DFT results

- CdCo3O4 in Pm-3m: PET-OMat-S (machine-learned potential) (remark: not the ground state) transverse speed of sound in a polycrystal 2.958 km/s, elastic Debye temperature 443.3 K
- Zn$_{2}$Ga$_{4}$Se$_{5}$S$_{3}$ in Pm: r2SCAN+D3(BJ) (remark: doubtful: it includes the strain energy of another functional's geometry) energy of formation -0.68 eV per atom
- Hf$_{3}$ZrC$_{2}$ in R$\bar{3}$m: r²SCAN lattice constant a 6.593 Å, lattice constant c 15.84 Å
- CdAl$_{2}$Te$_{4}$ in P$\bar{4}$2m, zinc on the aluminum site (Zn$_{\mathrm{Al}}$), 1/8 substitution: PBEsol computed widest gap near the Fermi level 1.479 eV, computed gap between filled and empty levels 0.000 eV
- (001)-oriented SrPdIn surface in Pnma, 12.7 Å thick film: r²SCAN work function 2.62 eV
- ZrTiTe$_{4}$ in P2/m: optB88-vdW density of states within about 0.4 eV of the Fermi level 0.474 states/eV per atom
- TaRu5Si4 in P4/mmm, (110) surface, 6.2 Å film: HISS (remark: doubtful: it includes the strain energy of another functional's geometry) surface energy 2.32 J/m²
- Ga$_{4}$BP$_{5}$ in R3m, neutral boron vacancy defect (Vac$_{\mathrm{B}}$), 40 atoms per supercell: r²SCAN largest shift of a host atom 0.451 Å
- Zr$_{2}$PtGe$_{2}$ in P4/mbm: HSE06 (remark: doubtful: the average over energy may be far from the value at the Fermi level itself, and can even change the other way) density of states within about 0.4 eV of the Fermi level 0.347 states/eV per atom
- 21R-SiC in R3m, Bi substituting for Si (site 2 of 7), 14.3% Bi: PBEsol net spin moment of the cell 0.995 μB, largest spin moment on one atom 0.413 μB
- Ti$_{5}$Si$_{3}$N in P6$_{3}$/mcm: TM density of states within about 0.4 eV of the Fermi level 0.533 states/eV per atom
- Ti$_{3}$TaMn$_{2}$, (101)-oriented slab, about 11 Å thick, orientation given in the ordered crystal's axes, with rhenium in place of the outermost manganese: LDA work function 3.78 eV